DFT results

Crystal, Space group, System, measured, Functional, Remark, Result
Ag2HgGeTeSe3, Cm, (11-1) surface, -, r2SCAN+rVV10, perhaps lowered by a distortion, surface energy 0.4 J/m2
monoclinic ordered Cd2In0.5Ga0.5AsS2, "Cm, #8", -, -, r2SCAN+rVV10, -, shear modulus 22 GPa; Young's modulus 59 GPa
rhombohedral Zn3InPTe3, "R3m, #160", -, -, r²SCAN, -, net moment 0.0 μB/atom
tetragonal AgGa2AsS2, "P-4m2, #115", "bands: hse06, direction: fastest, kelvin: 300, field: 100, length: 50, height: 0.77", -, "ensemble Monte Carlo (on r2SCAN's valleys corrected by HSE06, with an input set by hand)", with an input chosen by hand, mean velocity of electrons over their first 50 nm at 100 kV/cm 3.52 10⁷ cm/s; electron mobility along the field by Monte Carlo 1500 cm²/(V s)
orthorhombic CaSc2BC3, "Cmcm, #63", -, -, r²SCAN, -, bulk modulus 119 GPa
orthorhombic RbLi2I2Br, "Imm2, #44", -, -, a switching path (energies and Berry phases in r2SCAN+rVV10), -, ideal switching field 8.6 MV/cm
rhombohedral CrSiS3, "R-3, #148", -, -, r2SCAN+rVV10, -, volume 19 Å³/atom
trigonal Ba4Nb2O9, "P321, #150", -, -, r²SCAN, -, energy of formation -3.2 eV/atom
trigonal PdCu5Zn6, "P-3m1, #164", (12-34) face, -, r²SCAN, -, work function 4.5 eV
tetragonal ordered Ag4Br0.5Cl0.5, "P4/nmm, #129", -, -, rev-vdW-DF2, -, volume 20 Å³/atom
rhombohedral nickel carbide, -, -, "Ni3C (hexagonal, R-3c): formation enthalpy = 36 kJ/mol (298 K)", r²SCAN, -, energy of formation 0.1 eV/atom
Fe2Ga, P-3m1, -, -, r²SCAN, -, energy of formation -0.1 eV/atom
orthorhombic Bi8Te, "Pnma, #62", -, -, vdW-DF3-opt2, -, net moment 0.0 μB/atom
orthorhombic K4NaAlP2, "Ibam, #72", -, -, "r2SCAN, from the optical spectrum", -, plasma energy of the free electrons 2.10 eV
Pt2Mo-type MoNi2, "Immm, #71", "(031) face, nonmagnetic calculation", -, r²SCAN, -, surface energy 2.8 J/m2
cubic Sc2Fe3Co, "P4_332, #212", -, -, r²SCAN, -, density 6.05 g/cm³; energy above competing phases -18 meV/atom; cohesive energy 4.71 eV/atom; states at Fermi level 0.35 per eV per atom
cubic MoC (molybdenum monocarbide), "Pm-3m, #221", -, -, r²SCAN, -, volume 12 Å³/atom
orthorhombic TiAlSi, "Cmcm, #63", -, -, r²SCAN, -, energy of formation -0.5 eV/atom
monoclinic Be2B2O5, "P2_1, #4", -, -, DD-r2SCANH, -, excess of the least direct gap over the band gap by DD-r2SCANH 0.36 eV
rhombohedral AgPbO2, "R-3m, #166", -, -, r²SCAN, -, density 8.10 g/cm³; energy above competing phases 122 meV/atom; cohesive energy 3.50 eV/atom; states at Fermi level 0.42 per eV per atom
RbTaS2, P63/mmc, -, -, r²SCAN, -, net moment 0.0 μB/atom
cubic Tl2Si2O5, "Fm-3, #202", -, -, HSE06, -, calculated band gap 3.9 eV
NiV2O6, C2/m, (001) surface, -, r²SCAN, -, surface energy 0.4 J/m2
hexagonal KNbTe2, "P6_3/mmc, #194", (10-13) face, -, r²SCAN, may be polar, surface energy 0.3 J/m2